First-principles data

crystal & symmetry & theory & remark & bulk-to-shear modulus ratio & longitudinal speed of sound [km/s] & transverse sound velocity [km/s] & average sound velocity [km/s] & Debye characteristic temperature [K] & minimum phonon thermal conductivity [W/m·K] \\
\hline
Ba13Mg2 & P-1, no. 2 & r2SCAN meta-GGA & metallic, and in good metals electrons carry most of the heat & 1.56 & 2.21 & 1.30 & 1.44 & 109 & 0.17 \\
Ba3FeRhO6 & R-3c & r2SCAN+U & - & 2.22 & 5.28 & 2.80 & 3.13 & 378 & 0.99 \\